Calculated properties

* capacitor at V = 0 (film: wurtzite Al0.67Sc0.33N (0001), both electrodes: HfN (111) with N termination), 8 cation planes thick, ordered alloy with zigzag chains of the rarer cation, rock-salt HfN strained to fit the film, abrupt single-domain model: PBEsol on r2SCAN+rVV10 geometries (remark: not checked against measurements; an electrode reconstructed) internal electric field along the film normal (positive along the polarization) -4.2 MV/cm
* (001)-oriented SrRuO3/P4mm-BaTiO3/SrRuO3 heterostructure with RuO2-terminated electrodes under short-circuit boundary conditions, 21 cation planes thick, ending in BaO, cubic perovskite SrRuO3 strained to fit the film, abrupt single-domain model: TASK on r2SCAN+rVV10 geometries (remark: not checked against measurements; sensitive to spin; a band edge is near the Fermi level in r2SCAN+rVV10, so carriers may spill into the film) internal electric field along the film normal (positive along the polarization) -2.3 MV/cm
* capacitor at V = 0 (film: wurtzite Al0.67Sc0.33N (0001), both electrodes: TiC (111) with C termination), 8 cation planes thick, ordered alloy with zigzag chains of the rarer cation, rock-salt TiC strained to fit the film, single domain: PBEsol on r2SCAN+rVV10 geometries (remark: not checked against measurements; the electrode is strained by up to 7.1%; an electrode reconstructed; an interface reacted; a band edge is near the Fermi level in r2SCAN+rVV10, so carriers may spill into the film) internal electric field along the film normal (positive along the polarization) -7.8 MV/cm
* short-circuited Ru(0001)/ZrO2(001)/Ru(0001) capacitor with a monoclinic (P21/c) film, 8 cation planes thick, clamped to the polar phase's lattice, twofold axis a along the polar phase's long axis, hcp Ru strained to fit the film, abrupt single-domain model: RPBE on r2SCAN+rVV10 geometries (remark: not checked against measurements; the electrode is strained by up to 5.5%) through-thickness electric field in the film (absolute value) 0.0 MV/cm
* wurtzite AlN(0001) thin-film capacitor with its top and bottom Ta(110) electrodes shorted together, 8 cation planes thick, bcc Ta strained to fit the film, abrupt single-domain model: TASK on r2SCAN+rVV10 geometries (remark: not checked against measurements) internal electric field along the film normal (positive along the polarization) 4.6 MV/cm
* ferroelectric orthorhombic (Pca2_1) ZrO2(001) sandwiched between RuAl(110) electrodes under short-circuit conditions, 8 cation planes thick, CsCl-type RuAl strained to fit the film, abrupt single-domain model, polarization counted from cubic fluorite: r2SCAN+rVV10 (remark: not checked against measurements) internal electric field along the film normal (positive along the polarization) 1.0 MV/cm
* a shorted capacitor of wurtzite Al0.86Sc0.14N (0001) between Cu(111) electrodes, 8 cation planes thick, ordered alloy with zigzag chains of the rarer cation, fcc Cu strained to fit the film, abrupt single-domain model: LDA on r2SCAN+rVV10 geometries (remark: not checked against measurements) internal electric field along the film normal (positive along the polarization) -0.8 MV/cm
* a shorted capacitor of tetragonal (P4mm) KNbO3 (001) between Pt(001) electrodes, 17 cation planes thick, ending in NbO2, fcc Pt strained to fit the film, abrupt single-domain model: LDA on r2SCAN+rVV10 geometries (remark: not checked against measurements; sensitive to the k-mesh; carriers spilled into the film in r2SCAN+rVV10, so barriers and fields reflect a pinned band edge, not the interface) internal electric field along the film normal (positive along the polarization) -1.4 MV/cm
* short-circuited TiN(111)/HfO2(001)/TiN(111) capacitor with a polar Pca2_1 film and Ti-terminated electrodes, 6 cation planes thick, rock-salt TiN strained to fit the film, abrupt single-domain model, polarization counted from cubic fluorite: TASK on r2SCAN+rVV10 geometries (remark: not checked against measurements; the film is so thin that its interfaces distort its middle) internal electric field along the film normal (positive along the polarization) 0.6 MV/cm
* short-circuited TiN(111)/Hf0.5Zr0.5O2(001)/TiN(111) capacitor with a polar Pca2_1 film and Ti-terminated electrodes, 8 cation planes thick, ordered alloy, rock-salt TiN strained to fit the film, abrupt single-domain model, polarization counted from cubic fluorite, with 1/6 O added for each outermost cation at its top interface, polarized away from the top interface: PBEsol on r2SCAN+rVV10 geometries (remark: not checked against measurements; the film became distorted at an interface) internal electric field along the film normal (positive along the polarization) -1.1 MV/cm
* tetragonal P4mm BaTiO3(001) ferroelectric capacitor with Pt(001) electrodes under short-circuit boundary conditions, 13 cation planes thick, ending in TiO2, fcc Pt strained to fit the film, abrupt single-domain model: r2SCAN+rVV10 (remark: not checked against measurements; carriers spilled into the film in r2SCAN+rVV10, so barriers and fields reflect a pinned band edge, not the interface) internal electric field along the film normal (positive along the polarization) -2.2 MV/cm
* wurtzite AlN(0001) thin-film capacitor with its top and bottom Rh(001) electrodes shorted together, 8 cation planes thick, fcc Rh strained to fit the film, abrupt single-domain model: r2SCAN+rVV10 (remark: not checked against measurements) internal electric field along the film normal (positive along the polarization) -0.3 MV/cm
* a shorted capacitor of wurtzite AlN (0001) between Ti-ended TiN(111) electrodes, 10 cation planes thick, rock-salt TiN strained to fit the film, abrupt single-domain model: r2SCAN+rVV10 (remark: not checked against measurements; sensitive to spin) internal electric field along the film normal (positive along the polarization) 1.8 MV/cm
* KNbO3(001) thin-film capacitor (polar tetragonal P4mm phase) with Ir-terminated IrAl(001) electrodes at zero bias (short circuit), 17 cation planes thick, ending in KO, CsCl-type IrAl strained to fit the film, abrupt single-domain model: r2SCAN+rVV10 (remark: not checked against measurements; the electrode is strained by up to 6.1%; sensitive to the k-mesh; carriers spilled into the film in r2SCAN+rVV10, so barriers and fields reflect a pinned band edge, not the interface) internal electric field along the film normal (positive along the polarization) -2.5 MV/cm
* MoSi2(110)/w-GaN(0001)/MoSi2(110) heterostructure under short-circuit boundary conditions, 8 cation planes thick, tetragonal MoSi2 strained to fit the film, single domain: RPBE on r2SCAN+rVV10 geometries (remark: not checked against measurements; the electrode is strained by up to 5.8%; an electrode reconstructed; an interface reacted) internal electric field along the film normal (positive along the polarization) 3.2 MV/cm
* PbTiO3(001) thin-film capacitor (polar tetragonal P4mm phase) with Ir-terminated IrAl(001) electrodes at zero bias (short circuit), 16 cation planes thick, ending in TiO2 below and PbO above, CsCl-type IrAl strained to fit the film, abrupt single-domain model, polarized away from the top interface: TASK on r2SCAN+rVV10 geometries (remark: not checked against measurements; the electrode is strained by up to 8.3%; carriers spilled into the film in r2SCAN+rVV10, so barriers and fields reflect a pinned band edge, not the interface) internal electric field along the film normal (positive along the polarization) -3.5 MV/cm